DFT results

## monoclinic IrPt2Te6 (C2/m)
PET-OMAD-S (machine-learned potential) results
remark: without LO-TO splitting
highest optical phonon frequency at Γ: 180 1/cm

## MgZnO2 (R-3m), +0.8% biaxial strain in the (0001) plane
PBE+D3 results
remark: doubtful; without LO-TO splitting
highest optical phonon frequency at Γ: 524 1/cm